First-principles data

Within DFT (PBE), ordered WSe0.5Te1.5 (P-6m2) (P3m1 ordering, 0% unlike pairs) (remark: doubtful: it includes the strain energy of another functional's geometry) is found to have a relative energy vs. the P3m1 ordering with 7% heteroatomic pairs of 2.157 meV/atom.